formula & space group & system & theory & result \\
\hline
AlB2P2As & No. 5 & (100)-oriented surface, t_film = 10.3 Å & hybrid DFT (HSE06) & theoretical E_gap 1.2 eV \\
pyrochlore Sc2Mn2O7 & - & cadmium replacing scandium, site fraction 1/8 & r2SCAN+rVV10 & ΔE_sub 8.0 eV \\